Simulation summary

With rev-vdW-DF2//r2SCAN+rVV10, we obtain for the reaction [C6H6O3P]* + Ru(tmm)(CO)3 → [C6H6O3P]Ru(tmm)(CO)2* + CO (Ru(tmm)(CO)3 = tricarbonyl(trimethylenemethane)ruthenium) at a full inhibitor layer of phenylphosphonic acid (bound by PhPO3H2 → PC6H6O3* + ½ H2; 4.5 per nm²) on clean (100)-oriented TiN surface (1.78 nm² surface unit cell) (remark: not checked against measurements; from a constrained structure, not a true saddle; its electronic state is in doubt) an ETS − EIS, with the adsorbed state as initial state (IS) of 5.83 eV.
With ωB97M-V//r2SCAN+rVV10, we obtain for the reaction Ru(tmm)(CO)3 → Ru(tmm)(CO)2* + CO (Ru(tmm)(CO)3 = tricarbonyl(trimethylenemethane)ruthenium) on hydroxylated monoclinic HfO2(-111), with 2.3 terminal OH and 2.3 bridging OH per nm² (1.31 nm² cell) (remark: r2SCAN+rVV10 missed its lab check on barriers) an ETS − EIS, with the adsorbed state as initial state (IS) of 1.51 eV and an apparent activation energy relative to the separated reactants of 0.57 eV.